1. CdSr2PAs (Cmc21): MS0 effective mass of electrons 0.17 m₀
2. YHg3 intermetallic (P63/mmc), (10-10) slab, t_film = 11.3 Å: TM work function φ 3.62 eV
3. chalcopyrite SnMgAs2 (I-42d): DFT-r2SCAN elastic stiffness c44 35.36 GPa, νH 0.297, polycrystalline longitudinal elastic wave velocity vl 4.457 km/s, transverse elastic wave velocity in the polycrystal 2.394 km/s, Debye characteristic temperature from elastic data 263.3 K
4. ZnCu2SiS2Se2 (C2), Ni-for-Cu substitution (NiCu), substitution level 1/8: DFT-PBEsol cell length a 11.90 Å, cell parameter along the b axis 5.320 Å, cell parameter along the c axis 5.337 Å, mean dopant-site bond length (CN = 4) 2.262 Å, relative change in mean atomic volume -0.511 %
5. bismuth sulfide Bi5S7 (C2/m), neutral vacant S site (VS) (site 4 of 4), supercell of 36 atoms, under bismuth-rich conditions: BLYP (remark: doubtful: it includes the strain energy of another functional's geometry) ΔEf 0.39 eV
6. cobalt zinc germanide Co3Zn2Ge2 (R-3m): DFT-r2SCAN cell length a 3.971 Å, cell parameter along the c axis 19.37 Å
7. lanthanum aluminum sulfide LaAl3S6 (R3): DFT-HSE06 (remark: doubtful: the cell and its end members may not have kept one structure) ΔH_mix relative to La2S3 (R-3c) and Al2S3 (R-3c) 91.61 meV per atom
8. Y3Pd3Ag2 intermetallic (P63/mcm), neutral vacant Ag site (VAg), periodic cell with 32 atoms: MGGAC near-Fermi-level density of states (DOS, window half-width ≈ 0.4 eV) 0.585 states/eV per atom
9. GaAl3As2Sb2 (P-4m2), neutral Al-on-As antisite, 32-atom cell: DFT (LDA) calculated largest energy gap near the Fermi level 0.476 eV, calculated highest occupied to lowest unoccupied eigenvalue gap 0.000 eV
10. VZrAt6 (P-31m), neutral Zr on the At site (Zr_{At}), 24-atom supercell, referenced to the pure elements: rev-vdW-DF2 ΔEf 3.47 eV
11. NiAs-type AlAs (P63/mmc), Mg substituting for Al, 1 in 18: PET-OMAD-S (machine-learned potential) substitution energy -0.18 eV
12. GaTeSiAs (P3m1): SevenNet-0+D3(BJ) (machine-learned potential) (remark: doubtful: it relaxed to a cell whose proportions differ from the given one's by over 8%) cell volume per atom 25.5 Å³/atom
13. magnesium rhodium silicide Mg2RhSi (P63/mmc), (10-10) slab, t_film = 3.6 Å: DFT-HSE06 (remark: doubtful) near-Fermi-level density of states (DOS, window half-width ≈ 0.2 eV) 0.264 states/eV per atom
14. Mg8LaSb6 (R-3): DFT-PBEsol elastic stiffness c33 70.07 GPa, elastic stiffness c44 25.08 GPa, νH 0.307, polycrystalline longitudinal elastic wave velocity vl 4.025 km/s, transverse elastic wave velocity in the polycrystal 2.123 km/s, Debye characteristic temperature from elastic data 235.8 K
15. C49 hafnium digermanide, (110) slab, t_film = 11.0 Å: DFT-r2SCAN surface energy 1.58 J m-2
16. wurtzite ZnSe (P63mc), Fe substituting for Zn, 25% Fe: DFT-PBEsol (remark: doubtful: the moment doesn't fit the electron count, so bands are partly filled on this k-mesh) net spin magnetic moment per cell 3.674 μ_B, largest atomic spin magnetic moment 3.134 μ_B
17. gold indium gallium antimonide Au3InGaSb, thin (100)-oriented layer, ca. 8 Å thick, in the ordered crystal's own setting, outermost In sites occupied by Cd: DFT-PBEsol near-Fermi-level density of states (DOS, window half-width ≈ 0.2 eV) 0.246 states/eV per atom
18. CsCl-type CoSc, (110) slab, t_film = 6.5 Å: PET-OMat-S+D3(BJ) (machine-learned potential) surface energy 2.18 J m-2
19. aluminum hafnium zirconium carbide Al4HfZr2C6 (R3m), neutral vacant Hf site (VHf), periodic cell with 52 atoms: DFT-r2SCAN mean outward relaxation of the nearest neighbours around the defect 0.096 Å, maximum host-atom displacement Δr_max 0.146 Å
20. strontium hafnium platinum germanide Sr2HfPt4Ge3 (C222), Co-for-Pt substitution (CoPt) (site 1 of 3), substitution level 1/12: DFT-PBEsol near-Fermi-level density of states (DOS, window half-width ≈ 0.4 eV) 0.558 states/eV per atom, degree of spin polarisation around EF 0.32 %, net spin magnetic moment per cell 1.379 μ_B, largest atomic spin magnetic moment 1.031 μ_B
21. digallium pentatelluride (C2/m), atomically thin sheet, 1L: DFT (LDA) (remark: doubtful: it includes the strain energy of another functional's geometry) formation energy per atom -0.12 eV atom⁻¹
22. hafnium tantalum niobium nitride Hf4TaNb3N4 (I4mm): MACE-MPA-0 (machine-learned potential) formation energy per atom -1.17 eV atom⁻¹
23. zirconium oxide Zr4O (R-3), C-for-O substitution (CO) (site 1 of 2), substitution level 1/6: DFT-r2SCAN cell length a 5.663 Å, cell parameter along the c axis 31.25 Å, mean dopant-site bond length (CN = 6) 2.271 Å, relative change in mean atomic volume 0.810 %
24. Ir2Zr2SiGe (Pmn21): SevenNet-0 (machine-learned potential) formation energy per atom -0.99 eV atom⁻¹